Simulation summary

CaCo₄Sn₆, (001) film, about 9 Å thick (on the ordered crystal's own axes), with Ge for the outermost Sn by r2SCAN -> ionization energy 4.87 eV
SrSiV₂O₈(101̄0) (P3̄, No. 147), 9.2 Å film by HISS -> ionization energy 10.09 eV
Si₂Te₃, neutral Te-on-Si antisite defect (4-fold site) in a sheet, 30-atom cell by PBEsol -> average DOS within approximately ±0.4 eV of the Fermi level 0.308 states/eV per atom
BiSbTe₂Se, neutral Te-on-Se antisite defect (next to 3 Sb) in a sheet, 20-atom cell by PBEsol+D3(BJ) (remark: doubtful) -> EA 4.49 eV
YNiF₅(100) (C2/c, No. 15), 8.1 Å film by HSE06 (remark: not the ground state) -> net spin moment 0.29 μB per atom
chalcopyrite AgAlSe2 (I-42d), Zr substituting for Ag, 1 in 10 by PBEsol (remark: doubtful: the moment doesn't fit the electron count, so bands are partly filled on this k-mesh) -> total spin moment per cell 2.139 μB, max. atomic spin moment ms 1.014 μB
Sr3Sn2O7 (Cmcm), Au substituting for Sn, 1 in 4 by LDA (remark: doubtful) -> total spin moment per cell 0.249 μB, max. atomic spin moment ms 0.100 μB
CaPd₂Sn(010) (Pmmn, No. 59), 10.2 Å film by r2SCAN -> mean NN distance 2.737 Å, film thickness (nucleus to nucleus) 9.525 Å, smallest interatomic separation 2.635 Å
Zr₈N₂O (C2/m, No. 12), neutral Zr vacancy (3-fold site), 33-atom cell by HSE06 -> average DOS within approximately ±0.4 eV of the Fermi level 0.503 states/eV per atom
CaAlSiH (P3m1), (11-20) surface, 6.2 Å film by TASK -> EA 3.19 eV
Y2PdGa2 (C2/m), (010) surface, 4.3 Å film by HSE06 -> average DOS within approximately ±0.2 eV of the Fermi level 0.626 states/eV per atom
CrMoAs2 (Pmc21), (010) surface, 6.2 Å film by r2SCAN -> mean NN distance 2.420 Å, film thickness (nucleus to nucleus) 4.854 Å, smallest interatomic separation 2.385 Å
NiAu₄Cu₂ (I4/mmm, No. 139) by PET-OMat-S (machine-learned potential) -> heat of formation 0.01 eV/atom
WC-type ZrTe by optPBE-vdW -> average DOS within approximately ±0.4 eV of the Fermi level 0.302 states/eV per atom
La₄Cu₄O₄SSe₃ (P4mm, No. 99) by r2SCAN -> unit cell dimension a 5.717 Å, unit-cell edge length c 8.736 Å
Ta2W3C5 (P-6m2), neutral W vacancy (site 2 of 2), 40-atom cell by v2-sregTM -> average DOS within approximately ±0.4 eV of the Fermi level 0.436 states/eV per atom